First-principles data

tetragonal Zr-Mo-Au compound Zr2MoAu (1 1 0) surface (space group #123), d_slab = 9.6 Å by DFT-HSE06 (remark: doubtful: it includes the strain energy of another functional's geometry) → surface formation energy 1.91 J/m2
tetragonal Sr-Sc-Pd-Al compound SrScPd2Al (1 0 0) surface (space group #119), d_slab = 6.4 Å by DFT-PBEsol → surface formation energy 1.15 J/m2
tetragonal Au-Cu-Al compound AuCu3Al2 (0 0 1) surface (space group #141), d_slab = 11.5 Å by r²SCAN+rVV10 → surface formation energy 2.04 J/m2
RuNi3Cu2 (space group P3m1), (11-20) surface, 3.8 Å film by DFT-r2SCAN (remark: doubtful) → surface formation energy 2.25 J/m2
hexagonal gadolinium diboride (11-20) surface (space group #191), d_slab = 8.2 Å by PET-OMat-S (machine-learned potential) → surface formation energy 1.49 J/m2
tetragonal Al2PAs (1 1 0) surface (space group #122), d_slab = 9.8 Å by DFT (LDA) (remark: doubtful: it includes the strain energy of another functional's geometry) → surface formation energy 0.99 J/m2
AgCu2 (space group I4/mmm), (110) surface, 5.7 Å film by DFT-r2SCAN → surface formation energy 1.32 J/m2
AlB2-type VB2 (space group P6/mmm), (10-11) surface, 15.6 Å film by mBEEF (remark: doubtful: it includes the strain energy of another functional's geometry) → surface formation energy 2.17 J/m2